Calculated properties

MgTaRh2 (space group P4/mmm) | PBEsol | bulk modulus 135 GPa
Sr₂Ca₄TeSe₅ (space group C2) | PBEsol | bulk modulus 47 GPa
BaCa4Cd (space group P4/mmm) | PET-OMAD-S (machine-learned potential) | bulk modulus 18 GPa
hexagonal potassium antimonide | PBEsol | bulk modulus 13 GPa